First-principles data

crystal; space group; system; theory; E_form [eV per atom]; experimental value
NaHf2N3; P-3m1; -; DFT (r2SCAN); -1.66; -
ZnTi4N3; P6_3/mmc; -; DFT (r2SCAN); -1.55; -
Pr2Ni2Tl; Cmmm; -; DFT (r2SCAN); -0.38; -
Ti3Ni2Zn3; P4/mmm; -; DFT (r2SCAN); -0.25; -
BaCaSn; Pnma; -; r2SCAN+rVV10; -0.84; -
CdZn11Mo12O48; C2; -; r2SCANh; -1.96; -
Sc2CuSe; Cmcm; -; r2SCAN+rVV10; -1.04; -
chalcopyrite CdSiAs2; -; -; HSE06+D3; -0.15; formation enthalpy = -74.5 kJ/mol
ScTaO4; C2/m; -; DFT (r2SCAN); -3.46; -
Sc5SnTe5; C2/m; -; r2SCAN+rVV10; -1.29; -
Tl2Cu2SnTe4; Fmm2; -; DFT (r2SCAN); -0.23; -
monoclinic InVO4; C2/m; -; r2SCAN+rVV10; -2.29; -
LaFe2Si2; I4/mmm; -; DFT-PBEsol; -0.66; -
ordered InSe0.5S0.5; Pmn2_1; -; r2SCAN+rVV10; -0.67; -
CeCo2Si2; I4/mmm; -; DFT (r2SCAN); -0.70; -
Zn2Sn2As3N; C2; -; HSEsol; -0.11; -
Na2Cu(C3H2O3N3)4·6H2O; P-1; -; r2SCAN+rVV10; -0.86; -
CoGa2O4; P4_122; -; DFT (r2SCAN); -1.83; -
Sr20Ta8O39; P1; -; DFT (r2SCAN); -3.19; -
NiMn2S4; Fd-3m; -; DFT (r2SCAN); -0.82; -
CuHg2AlSe4; Pmn2_1; -; HSE06+D3; -0.51; -
PdSO3; P2_1/m; -; r2SCAN+rVV10; -0.98; -
Ca4P2O; I4/mmm; spin-paired calculation; DFT (r2SCAN); -1.91; -
Ti6N; P-31m; -; DFT (r2SCAN); -0.61; -
Sr3Ti2O6; I4/mmm; -; DFT (r2SCAN); -3.15; -
ZnGa2SiSb4; I-42m; -; r2SCAN+rVV10; -0.10; -
Cd4BeTe5; I-4m2; -; r2SCAN+rVV10; -0.47; -
Ag3CuS2; I4_1/a; -; DFT (r2SCAN); -0.15; -
HeCo12Al38; Cm; no spin; DFT (r2SCAN); -0.31; -
Hf6CN; P-31c; -; DFT (r2SCAN); -0.77; -
ThRuSiN; P4/nmm; -; DFT (r2SCAN); -1.24; -
Tl3PO4; P6_3; -; hybrid DFT (HSE06); -1.57; -